r²SCAN run on KNa2H3 (space group P-3m1) finished: electron mass (in the ab plane) = 0.50 m_e, electron mass (along c) = 0.63 m_e
r²SCAN run on LiHfO(PO4) (space group C2/c) finished: electron mass (along b) = 1.1 m_e, electron mass (at 19° from a) = 1.5 m_e, electron mass (at 19° from the normal to the ab plane) = 3.6 m_e
r2SCAN+rVV10 run on LaCsGeS4 (space group P2_1/m, no. 11) finished: electron mass (along b) = 0.52 m_e, electron mass (at 13° from a) = 1.2 m_e, electron mass (at 13° from the normal to the ab plane) = 6.3 m_e
r²SCAN run on PtGeSe (space group Pca2_1, no. 29) finished: electron mass (along c) = 0.15 m_e, electron mass (along a) = 0.19 m_e, electron mass (along b) = 0.25 m_e
r2SCAN+rVV10 run on Sn2PbCaCl8 (space group P-1, no. 2) finished: electron mass (at 21° from [1−10]) = 0.86 m_e, electron mass (at 18° from c) = 1.2 m_e, electron mass (at 19° from [110]) = 2.1 m_e
r2SCAN+rVV10 run on C16H16BeN2O3 (space group P-1) finished: electron mass (at 13° from [1−10]) = 3.5 m_e, electron mass (at 15° from [10−1]) = 4.1 m_e, electron mass (at 23° from [111]) = 7.1 m_e
r²SCAN run on RbCa2Nb3O10 (space group P4/mmm) finished: electron mass (in the ab plane) = 0.31 m_e
r2SCAN+rVV10 run on CdMgSeS (space group P3m1, no. 156) finished: electron mass (in the ab plane) = 0.19 m_e, electron mass (along c) = 0.20 m_e